At the PET-OMat-S (machine-learned potential) level, B20 RuGe in #198 (-1% uniaxial strain along [001]) shows a volume of 14.6 Å³ per atom.